Simulation summary

Task: estimate the r²SCAN with HSE06 band edges result for the Sb_Ag defect in α-AgSbS2 in C2/c, no. 15 (Wyckoff position 4e at (0, 0.49, 0.25)).
Answer: (+2/0) transition level above the valence band 1.08 eV, (+2/0) transition level below the conduction band 1.04 eV, (0/-1) acceptor level above the valence band 1.64 eV, (0/-1) acceptor level below the conduction band 0.48 eV, (-1/-2) double acceptor level above the valence band 1.65 eV and (-1/-2) double acceptor level below the conduction band 0.47 eV

Q: What does hybrid DFT (HSE06) give for the Ta_Mo defect in 3R-MoSe2 in R3m, no. 160?
A: The (0/-1) acceptor level above the valence band is 0.08 eV and the (0/-1) acceptor level below the conduction band is 1.33 eV.

Task: estimate the r²SCAN+rVV10 with HSE06 band edges result for the Br_Se defect in γ-GaSe in R3m, no. 160 (Wyck. 3a, frac. coords. 0 0 0.29).
Answer: (+1/0) donor level above the valence band 1.21 eV, (+1/0) donor level below the conduction band 0.63 eV, (0/-1) acceptor level above the valence band 1.27 eV and (0/-1) acceptor level below the conduction band 0.57 eV

Task: estimate the r²SCAN with HSE06 band edges result for Fe on Mg's site in SrMg2N2 in P-3m1.
Answer: (+1/0) donor level above the valence band 1.91 eV and (+1/0) donor level below the conduction band 1.00 eV

Task: estimate the hybrid DFT (HSE06) result for the Fe_Li defect in LiSi2N3 in Cmc21, no. 36.
Answer: (+2/+1) double donor level above the valence band 0.64 eV, (+2/+1) double donor level below the conduction band 5.87 eV, (+1/0) donor level above the valence band 3.71 eV, (+1/0) donor level below the conduction band 2.80 eV, (0/-1) acceptor level above the valence band 5.39 eV and (0/-1) acceptor level below the conduction band 1.11 eV

Q: What does DFT (r2SCAN) give for a Zr_Al-Zn_Al pair in α-Al2O3 (remark: Zn_Al–Zr_Al(-3) has rearranged away from the named sites; some electrons of Zn_Al–Zr_Al(-3) may be the host's own)?
A: The (-1/-3) transition level above the valence band is 7.06 eV.

Q: What does hybrid DFT (HSE06) give for interstitial O in brannerite-type CdV2O6 in C2/m?
A: The (+1/0) donor level above the valence band is 1.36 eV, the (+1/0) donor level below the conduction band is 2.33 eV, the (0/-2) transition level above the valence band is 2.97 eV and the (0/-2) transition level below the conduction band is 0.71 eV.

Task: estimate the hybrid DFT (HSE06) result for the F_O defect in Ag2SO3 in P21/c, no. 14 (Wyckoff position 4e at (0.35, 0.22, 0.78)).
Answer: (+1/0) donor level above the valence band 1.97 eV, (+1/0) donor level below the conduction band 1.54 eV, (0/-1) acceptor level above the valence band 1.98 eV and (0/-1) acceptor level below the conduction band 1.53 eV

Task: estimate the r²SCAN+rVV10 with HSE06 band edges result for the Se_Br defect in RbTi2Br9 in P2/c, no. 13 (Wyck. 2f, x/a = 0.5, y/b = 0.46, z/c = 0.25).
Answer: (+1/0) donor level above the valence band 0.91 eV, (+1/0) donor level below the conduction band 1.78 eV, (0/-1) acceptor level above the valence band 1.63 eV and (0/-1) acceptor level below the conduction band 1.07 eV

Q: What does hybrid DFT (HSE06) give for O vacancy in K5Na3Mo4O16 in P1 (site 1a at 0.76 0.05 0.67)?
A: The (+2/0) transition level above the valence band is 3.78 eV and the (+2/0) transition level below the conduction band is 2.10 eV.

Task: estimate the hybrid DFT (HSE06) result for the H_i defect in perovskite CaZrS3 (remark: further charges may be stable).
Answer: (+1/-1) transition level above the valence band 1.97 eV and (+1/-1) transition level below the conduction band 0.06 eV

Task: estimate the r²SCAN with HSE06 band edges result for the Mo_Y defect in Y2Mo3O12 in P-421m, no. 113.
Answer: (+3/+2) triple donor level above the valence band 1.22 eV, (+3/+2) triple donor level below the conduction band 3.80 eV, (+2/+1) double donor level above the valence band 1.99 eV, (+2/+1) double donor level below the conduction band 3.03 eV, (+1/0) donor level above the valence band 3.75 eV and (+1/0) donor level below the conduction band 1.27 eV

Task: estimate the r²SCAN+rVV10 with HSE06 band edges result for the Cu_i defect in 2H-WS2 in P63/mmc, no. 194.
Answer: (+1/0) donor level above the valence band 1.50 eV and (+1/0) donor level below the conduction band 0.08 eV

Q: What does hybrid DFT (HSE06) give for the v_Mg defect in MgCd2Se2S in Cmc21, no. 36?
A: The (+2/0) transition level above the valence band is 0.83 eV, the (+2/0) transition level below the conduction band is 1.63 eV, the (0/-2) transition level above the valence band is 1.19 eV and the (0/-2) transition level below the conduction band is 1.27 eV.

Task: estimate the r²SCAN with HSE06 band edges result for Ca on Pt's site in Ca2PtSnO6 in P21/c (remark: further charges may be stable).
Answer: (-1/-2) double acceptor level above the valence band 0.68 eV and (-1/-2) double acceptor level below the conduction band 2.07 eV

Q: What does r²SCAN+rVV10 with HSE06 band edges give for the v_Be defect in ZnBeTe2 in Pmn21, no. 31 (remark: further charges may be stable)?
A: The (-1/-2) double acceptor level above the valence band is 0.39 eV and the (-1/-2) double acceptor level below the conduction band is 2.24 eV.

Q: What does r²SCAN with HSE06 band edges give for the Sb_Sn defect in TiSn9O20 in C2/m, no. 12 (lattice site 4i, frac. coords [0.4, 0, 0.9])?
A: The (+1/0) donor level above the valence band is 3.25 eV and the (+1/0) donor level below the conduction band is 0.02 eV.

Task: estimate the DD-RSH-CAM result for Mg on Y's site in NaY(PO4)F in C2/m (remark: further charges may be stable).
Answer: (0/-1) acceptor level above the valence band 2.76 eV and (0/-1) acceptor level below the conduction band 7.22 eV

Task: estimate the r²SCAN with HSE06 band edges result for the Y_i defect in B1 YN (remark: further charges may be stable).
Answer: (+3/+2) triple donor level above the valence band 1.09 eV, (+3/+2) triple donor level below the conduction band 0.01 eV, (+2/+1) double donor level above the valence band 1.09 eV, (+2/+1) double donor level below the conduction band 0.00 eV, (+1/0) donor level above the valence band 1.10 eV and (+1/0) donor level below the conduction band 0.00 eV

Q: What does hybrid DFT (HSE06) give for the Zr_Y defect in YBO2Se in Cmc21, no. 36?
A: The (+1/0) donor level above the valence band is 2.15 eV, the (+1/0) donor level below the conduction band is 1.13 eV, the (0/-1) acceptor level above the valence band is 3.06 eV and the (0/-1) acceptor level below the conduction band is 0.22 eV.

Q: What does DD-RSH-CAM give for the In_Cd defect in MgCdTe2 in Cm, no. 8 (Wyck. 2a, frac. coords. 0.75 0 0.25) (remark: further charges may be stable)?
A: The (+1/-1) transition level above the valence band is 2.39 eV and the (+1/-1) transition level below the conduction band is 0.54 eV.

Task: estimate the hybrid DFT (HSE06) result for F on S's site in Mg3Se2S in Cc.
Answer: (+1/0) donor level above the valence band 3.16 eV, (+1/0) donor level below the conduction band 0.69 eV, (0/-1) acceptor level above the valence band 3.46 eV and (0/-1) acceptor level below the conduction band 0.39 eV

Q: What does DFT (r2SCAN) give for the F_i defect in monoclinic HfO2 in P21/c, no. 14 (remark: the host may rearrange around F_i(0); F_i can rearrange into a lower defect)?
A: The (0/-1) acceptor level above the valence band is 0.61 eV.

Q: What does r²SCAN with HSE06 band edges give for the N_Se defect in HgGa4P4Se in R3m, no. 160?
A: The (0/-1) acceptor level above the valence band is 0.05 eV and the (0/-1) acceptor level below the conduction band is 1.58 eV.

Q: What does DFT (r2SCAN) give for a Ti_Al-S_N pair in wurtzite AlN?
A: The (+2/+1) double donor level above the valence band is 2.22 eV and the (+1/0) donor level above the valence band is 3.47 eV.

Q: What does hybrid DFT (HSE06) give for the v_Sn defect in Ti2Pt2SnSi in Pm, no. 6 (1b site (0.37, 0.5, 0.62)) (remark: further charges may be stable)?
A: The (-1/-2) double acceptor level above the valence band is 0.98 eV, the (-1/-2) double acceptor level below the conduction band is 0.46 eV, the (-2/-3) triple acceptor level above the valence band is 1.22 eV, the (-2/-3) triple acceptor level below the conduction band is 0.22 eV, the (-3/-4) transition level above the valence band is 1.31 eV and the (-3/-4) transition level below the conduction band is 0.13 eV.

Task: estimate the r²SCAN with HSE06 band edges result for N on O's site in Ca2(Se2O5)(SeO3) in P-1 (site 2i at 0.25 0.07 0.96).
Answer: (+3/+2) triple donor level above the valence band 0.55 eV, (+3/+2) triple donor level below the conduction band 4.37 eV, (+2/+1) double donor level above the valence band 1.20 eV, (+2/+1) double donor level below the conduction band 3.72 eV, (0/-1) acceptor level above the valence band 2.32 eV and (0/-1) acceptor level below the conduction band 2.61 eV

Task: estimate the r²SCAN with HSE06 band edges result for the Sn_As defect in RhSbAs in P21/c, no. 14.
Answer: (0/-1) acceptor level above the valence band 0.01 eV and (0/-1) acceptor level below the conduction band 0.58 eV

Task: estimate the r²SCAN with HSE06 band edges result for the v_O defect in Cu2MgO4 in I41/a, no. 88 (remark: further charges may be stable).
Answer: (+2/+1) double donor level above the valence band 0.81 eV, (+2/+1) double donor level below the conduction band 1.31 eV, (+1/0) donor level above the valence band 1.35 eV and (+1/0) donor level below the conduction band 0.77 eV

Task: estimate the hybrid DFT (HSE06) result for the H_i defect in CdZnO2 in Pna21, no. 33.
Answer: (+1/0) donor level above the valence band 1.58 eV and (+1/0) donor level below the conduction band 0.02 eV

Task: estimate the hybrid DFT (HSE06) result for F on O's site in NiAs-type BaO in P63/mmc (remark: further charges may be stable).
Answer: (+1/0) donor level above the valence band 3.79 eV and (+1/0) donor level below the conduction band 0.02 eV

Task: estimate the r²SCAN with HSE06 band edges result for the H_i defect in CaGe2O5 in P-1, no. 2.
Answer: (+1/-1) transition level above the valence band 4.13 eV and (+1/-1) transition level below the conduction band 0.50 eV